* BiAsO4 in No. 141: r²SCAN D_calc 6.76 g/cm³, energy above the convex hull of competing phases 17 meV/atom, cohesive energy 4.16 eV/atom [measured: BiAsO4 (phase not stated): density 7.14 g/cm³]
* Ag2Pb2Te2Se in R-3m: r2SCAN+rVV10 D_calc 8.11 g/cm³, energy above the convex hull of competing phases 20 meV/atom, cohesive energy 3.24 eV/atom
* NiMg4O5 in No. 166: r2SCAN+U D_calc 4.23 g/cm³, energy above the convex hull of competing phases 10 meV/atom
* Ti3N5 in No. 129: r²SCAN D_calc 4.21 g/cm³, energy above the convex hull of competing phases 130 meV/atom, cohesive energy 6.11 eV/atom, DOS at the Fermi level 0.49 per eV per atom
* rock-salt MgSe in No. 225: r²SCAN D_calc 4.18 g/cm³, energy above the convex hull of competing phases 11 meV/atom, cohesive energy 3.58 eV/atom [measured: density 4.2 g/cm³ (rock salt); MgSe (phase not stated): cohesive energy 662 kJ/mol (heats of formation)]
* Ag3DyCs2Te4 in No. 62: r2SCAN+rVV10 D_calc 6.47 g/cm³, energy above the convex hull of competing phases 30 meV/atom
* Bi3TlTe2I6 in No. 7: r2SCAN+rVV10 D_calc 6.29 g/cm³, energy above the convex hull of competing phases 28 meV/atom, cohesive energy 2.45 eV/atom
* Ti4V3Co in Im-3m: r²SCAN D_calc 5.49 g/cm³, energy above the convex hull of competing phases 13 meV/atom, cohesive energy 4.78 eV/atom, DOS at the Fermi level 1.18 per eV per atom
* Cs3Bi2NbV2O12 in C2/c: r²SCAN D_calc 5.42 g/cm³, energy above the convex hull of competing phases 30 meV/atom, cohesive energy 5.10 eV/atom
* Ta5Ti4O in No. 71: r²SCAN D_calc 11.41 g/cm³, energy above the convex hull of competing phases 77 meV/atom, cohesive energy 6.68 eV/atom, DOS at the Fermi level 1.27 per eV per atom
* SrFe2S3 in Pmc21: r²SCAN D_calc 3.83 g/cm³, energy above the convex hull of competing phases 42 meV/atom, cohesive energy 4.48 eV/atom
* Ti3MoN4 in P63/mmc: r²SCAN D_calc 6.39 g/cm³, cohesive energy 6.35 eV/atom, DOS at the Fermi level 0.499 per eV per atom
* TaHfCu6Te7I in No. 8: r2SCAN+rVV10 D_calc 6.94 g/cm³, energy above the convex hull of competing phases 35 meV/atom, cohesive energy 4.03 eV/atom
* ZnNa2F4 in No. 55: r²SCAN D_calc 3.73 g/cm³, energy above the convex hull of competing phases -5 meV/atom, cohesive energy 3.85 eV/atom
* ScHgO2 in No. 166: PBEsol D_calc 7.94 g/cm³, energy above the convex hull of competing phases 164 meV/atom, DOS at the Fermi level 0.41 per eV per atom
* W2HCl5 in No. 8: r2SCAN+U+rVV10 D_calc 5.04 g/cm³, energy above the convex hull of competing phases 86 meV/atom